{"compound": "Au", "method": "rSCAN", "electronic density of states near the Fermi level (within about 0.2 eV) [states/eV per atom]": 0.269, "mean Fermi velocity ⟨v_F⟩ [10⁵ m/s]": 14.28}
{"compound": "trigonal Ge2Au2Te5", "space_group": "P-3m1", "method": "r2SCAN+rVV10", "remark": "doubtful", "electronic density of states near the Fermi level (within about 0.2 eV) [states/eV per atom]": 0.379}
{"compound": "monoclinic MoP2", "space_group": "C2/m", "method": "PW91", "electronic density of states near the Fermi level (within about 0.2 eV) [states/eV per atom]": 0.245}
{"compound": "monoclinic Sn3Ge2Si", "space_group": "Cm", "system": "-3.6% uniaxial strain along [100]", "method": "DFT (PBEsol)", "electronic density of states near the Fermi level (within about 0.2 eV) [states/eV per atom]": 0.085, "strain energy [meV per atom]": 11.41, "uniaxial normal stress (compression negative) [GPa]": -3.514}